{"formula": "β-Si3N4(0001) functionalized with NH2 at 6.0/nm² and NH at 6.0/nm²", "case": "band of the antisymmetric N-H stretch of weakly hydrogen-bonded NH2 bonded to Si (4 modes per cell) at the reacting site before the step N-H* + SiMe3(NMe2) → N-SiMe2(NMe2)* + CH4, 1.5 nm² surface cell", "xc": "r2SCAN+rVV10", "remark": "such values missed their lab check in r2SCAN+rVV10; rough for a hydrogen-bonded group", "Morse-corrected vibrational frequency [cm^-1]": 3441}
{"formula": "SiO2(101) (α-cristobalite, 4.9 single silanols/nm²)", "case": "band of the O-H stretch of hydrogen-bonded OH bonded to Hf and Si (one mode per cell) at the reacting site before the step O-HfCl3* + N2H4 → O-HfCl2(NHNH2)* + HCl (earlier: HfCl4 binds at O-H and loses Cl as HCl), 1.6 nm² surface cell", "xc": "r2SCAN+rVV10", "remark": "such values missed their lab check in r2SCAN+rVV10; rough for a hydrogen-bonded group", "Morse-corrected vibrational frequency [cm^-1]": 3326}
{"formula": "GaN(0001) with 0.75 ML NH2 and 0.25 ML NH3 on the top-layer Ga atoms", "case": "band of the antisymmetric N-H stretch of weakly hydrogen-bonded NH2 bonded to Ga (the lower in wavenumber of 2 such; 3 modes per cell), 1.0 nm² surface cell", "xc": "r2SCAN+rVV10", "remark": "the slab has an unscreened polarization field; rough for a hydrogen-bonded group", "Morse-corrected vibrational frequency [cm^-1]": 3336}
{"formula": "hydroxylated α-Al2O3(0001) with a bridging OH density of 15.3 nm⁻²", "case": "band of the O-H stretch of hydrogen-bonded OH bonded to two Al (2 modes per cell) at the reacting site before the step O-H* + HfCl4 → O-HfCl3* + HCl, 1.4 nm² surface cell", "xc": "r2SCAN+rVV10", "remark": "such values missed their lab check in r2SCAN+rVV10; rough for a hydrogen-bonded group", "Morse-corrected vibrational frequency [cm^-1]": 3374}